a regular Si-N bond near the interface of nitrided SiO2 on Si(110), 0.2 Å into the amorphous SiO2 from interface 1, total charge 0, reaction: Si-N + H2 → Si-H + H-N by r²SCAN + harmonic transition-state theory (remark: one path at one site in one model; may include a change elsewhere in the stack; only H's modes are counted; no tunnelling; not checked against measurements) -> hydrogen/deuterium rate ratio of the forward reaction at 125 °C 2.0, hydrogen/deuterium rate ratio of the forward reaction at 400 °C 2.0, kH/kD for the reverse reaction at 125 °C 3.5, kH/kD for the reverse reaction at 400 °C 2.4